Simulation summary

G₀W₀@r²SCAN + r²SCAN+rVV10 relaxation energies gives the point defect B_{Mo} in 2H-molybdenum disulfide [P6_3/mmc, hexagonal] (remark: a doubtful quasiparticle; not converged with the cell's size; not checked against measurements) a trap level Et − Ev (0/-) of 0.41 eV.
dielectric-dependent range-separated hybrid r²SCAN gives Hf on W's site in free-standing monolayer 2H-WS2 (remark: such values missed their lab check) a trap level Et − Ev (0/-) of 1.15 eV, a trap depth Ec − Et (0/-) of 1.77 eV, a charge-state transition energy E(0/-1) on the absolute vacuum scale of -5.28 eV, a trap level Et − Ev (-/2-) of 2.19 eV, a trap depth Ec − Et (-/2-) of 0.74 eV and a charge-state transition energy E(-1/-2) on the absolute vacuum scale of -4.24 eV.
HSE06 gives nickel atom replacing selenium in a free-standing InSe monolayer (remark: the same atoms are lower as another defect; such values missed their lab check) a trap level Et − Ev (+/0) of 0.74 eV, a trap depth Ec − Et (+/0) of 1.53 eV, a charge-state transition energy E(+1/0) on the absolute vacuum scale of -5.70 eV, a trap level Et − Ev (0/-) of 2.02 eV, a trap depth Ec − Et (0/-) of 0.25 eV and a charge-state transition energy E(0/-1) on the absolute vacuum scale of -4.42 eV.
DD-RSH-CAM predicts that the point defect Ta_{Al} in aluminum antimonide (AlSb) (remark: spin-orbit coupling matters here, and is left out; less sure for a partly filled d or f shell) has a trap level Et − Ev (+/0) of 0.32 eV and a trap depth Ec − Et (+/0) of 1.47 eV.
r²SCAN+rVV10 with HSE06 band edges gives the point defect Al_{Mo} in 2H-molybdenum diselenide (remark: the carriers may be the host's own; this method missed its lab check) a trap level Et − Ev (0/-) of 0.50 eV, a trap depth Ec − Et (0/-) of 0.89 eV, a trap level Et − Ev (-/2-) of 0.96 eV and a trap depth Ec − Et (-/2-) of 0.43 eV.
DD-r²SCAN predicts that C_{i}–O_{i} in 4H-silicon carbide (minimum-energy configuration at every charge state) (remark: not checked against measurements) has a trap level Et − Ev (+/0) of 2.15 eV, a rate of change with pressure of ET − EV for the (+1/0) level of -3 meV/GPa and a ∂(E_CBM − ε(+1/0))/∂P of 6 meV/GPa.
HISS gives Nb_{Hf}–V_{O} in m-hafnium oxide (3-fold Hf-coordinated O site, mean distance 2.08 Å, total magnetic moment 1 μB for q = -2 and 2 μB for q = -3, metastable configuration for q = -2) (remark: the spin is unsure; this method missed its lab check) a trap level Et − Ev (2-/3-) of 6.02 eV and a trap depth Ec − Et (2-/3-) of 0.56 eV.
r²SCAN with HSE06 band edges predicts that the point defect Cl_{i} in B-niobium pentoxide [C2/c, monoclinic] (remark: a lower state may be missing; the host's gap is unsure) has a trap level Et − Ev (+/-) of 2.68 eV and a trap depth Ec − Et (+/-) of 1.38 eV.
DD-r²SCAN gives Sn_{In}–V_{O} in IGZO (InGaZnO4) [P2/m, monoclinic] (cation-ordered cell, In site with 6 O neighbours (mean In–O 2.19 Å), O site with 1 Ga + 3 In neighbours (mean 2.15 Å), total moment 0 μB at q = +3 and 1 μB at q = +2, metastable configuration at q = +2) (remark: one charge is never the lowest (negative U); the pair isn't bound at some charges) a trap level Et − Ev (3+/2+) of 3.04 eV and a trap depth Ec − Et (3+/2+) of 1.04 eV.
r²SCAN with HSE06 band edges gives the point defect As_{i} in rutile tin dioxide [P4_2/mnm, tetragonal] (remark: a lower state may be missing; an unsure finite-size correction; the host's gap may be too narrow; the guest may have taken a host atom's site) a trap level Et − Ev (5+/3+) of 1.27 eV and a trap depth Ec − Et (5+/3+) of 1.58 eV.
DD-RSH-CAM predicts that interstitial F in HfZrO4 [P-1] (an ordered alloy) (remark: a lower state may be missing; the guest may have taken a host atom's site; this method missed its lab check) has a trap level Et − Ev (+/-) of 2.66 eV and a trap depth Ec − Et (+/-) of 3.86 eV.
r²SCAN+rVV10 with HSE06 band edges predicts that the point defect C_{Ge} in Ge4SSe3 [P-1, triclinic] (ordered alloy, Wyckoff position 2i, coordinated by 3 Se at an average distance of 2.55 Å) (remark: a charge may not be stable) has a trap level Et − Ev (2+/+) of 0.12 eV and a trap depth Ec − Et (2+/+) of 1.33 eV.